We ran PBEsol+DMFT on TiCrNb2C4 (titanium chromium niobium carbide) (C2/m) and found that its largest lasting moment of a d shell in the paramagnet is 1.116 μB, its largest instantaneous moment of a d shell is 2.152 μB and its mass enhancement of the quasiparticles is 1.950.

In the lab, CoCl2 (rhombohedral, R-3m) shows an ordered moment of 3.1 μB (for Co, neutron diffraction). We ran MS2 on cobaltous chloride (P-3m1) and found that its largest spin moment on one atom is 2.544 μB.